Simulation summary

When an O vacancy near the interface of amorphous SiO2 on amorphous InGaZnO4 (model 2) (3.2 Å into the amorphous InGaZnO4 from interface 1, at a site bonded to 2 Ga + 1 Zn) is calculated with HISS (remark: one site in one model; a metastable level in HSE06; the glass itself may hold the carrier; a nearby site is lower; a lower state of another sort isn't counted; not converged with the cell's size; a lower structure may be missing; the same calculation in HSE06 missed its lab check), the transition level above valence band of amorphous InGaZnO4 (+2/+1) is 2.82 eV.
When defect complex of an oxygen vacancy and an added nitrogen atom near the a-Al₂O₃/a-InGaZnO₄ heterointerface (within non-crystalline Al₂O₃, 1.4 Å from interface no. 2) is calculated with TASK (remark: one site in one model; a metastable level in HSE06; the glass itself may hold the carrier; the same calculation in HSE06 missed its lab check), the transition level above valence band of amorphous InGaZnO4 (+2/+1) is 0.18 eV.
When interstitial H near the a-HfO₂/a-InGaZnO₄ interface (0.5 Å deep in the amorphous HfO₂ measured from interface #1, number of bonds: 1 to O for charge +1 e, 1 to In and 1 to Zn for charge -1 e) is calculated with HISS (remark: one site in one model; one charge is only metastable; the same calculation in HSE06 missed its lab check), the transition level above valence band of amorphous InGaZnO4 (+1/-1) is 4.53 eV.